Simulation summary

| Crystal | Symmetry | Case | Functional | Remark | Result | expt. |
|---|---|---|---|---|---|---|
| TiMoS3Se | P3m1, #156 | +0.75% [11-20] uniaxial strain | rVV10 | - | density of electronic states g(E) within roughly 0.2 eV on either side of the Fermi level 0.433 states/eV per atom; strain energy per atom 0.507 meV per atom; uniaxial stress σ (positive in tension) 1.044 GPa | - |
| Hf3PtS3Se5 | P3m1 | +2% biaxial strain in the (0001) plane, other dimensions held | rVV10 | without LO-TO splitting | highest optical phonon frequency at Γ 290 cm-1 | - |
| zincblende beryllium telluride | - | biaxially strained by +1.2% in the (110) plane | hybrid DFT (HSE06) | - | computed minimum direct band gap 4.296 eV | unstrained BeTe (F-43m): smallest direct gap 4.1 eV (298 K) |
| Ga3Al2P4Sb | R3m, #160 | - | vdW-DF-cx | doubtful: it includes the strain energy of another functional's geometry | formation energy per atom -0.37 eV/atom | - |